Computed values

We ran r²SCAN+rVV10 on PH3 on an initially clean, non-crystalline HfO2 surface (molecular adsorbate, areal density 0.84 nm⁻²) (remark: one small patch, and a learned potential made the glass) and found that its shortest bond from adsorbate P to surface Hf is 2.82 angstrom and its largest Δd(P-H) on adsorption is -0.015 angstrom.